Calculated properties

rutile SnO2, As substitutional on Sn (AsSn), charge +1, atom: Sn with 6 O at 2.03 to 2.13 Å, 3.2 Å from the defect
functional: r2SCAN ΔSCF
remark: such values missed their lab check, which had only other elements
Sn 3d core-electron binding energy shift (ΔCEBE) relative to the pristine lattice: 0.54 eV
initial-state component of the tin 3d XPS chemical shift, referenced to the defect-free host: 0.58 eV
core-hole screening component of the tin 3d XPS chemical shift vs. the defect-free crystal: -0.04 eV